Simulation summary

HSE03 run on BaPbTi2O6 in Pmc21, orthorhombic, superlattice period 2 + 2 finished: calculated band gap = 3.07 eV
HSEsol run on Cd2SeTe in P3m1, trigonal finished: calculated band gap = 1.01 eV